r2SCAN ΔSCF gives the O atom (of those within 4 Å) whose 1s level changes most at an O vacancy (charge 0) in amorphous InGaZnO4 of low density (5.53 g/cm³) (remark: not checked against measurements; a learned potential made the glass; some sites may ionize in a larger cell; some sites include a lasting rearrangement of the glass) a core-level O 1s binding-energy shift (relative to its element's mean in the defect-free film, mean over the 4 sites where it's bonded to 1 In and 2 Ga) of 0.23 eV and a core-level O 1s binding-energy shift (relative to its element's mean in the defect-free film, mean over the 7 sites where it's bonded to 1 In, 1 Ga and 1 Zn) of -0.17 eV.